{"formula": "monoclinic LiNiAlBr6", "sg": "C2", "xc": "r²SCAN", "remark": "the magnetic order is undecided", "net magnetization [μB/atom]": 0.22}
{"formula": "tetragonal lanthanum vanadate (LaVO4)", "sg": "I41/a", "case": "(001) slab", "xc": "r²SCAN", "surface energy per unit area [J/m2]": 0.73}
{"formula": "tetragonal Zn3GaS4Cl", "sg": "I-4", "xc": "r²SCAN+rVV10", "net magnetization [μB/atom]": 0.00}
{"formula": "rhombohedral YBiSc2S6", "sg": "R3", "xc": "HSE", "net magnetization [μB/atom]": 0.00}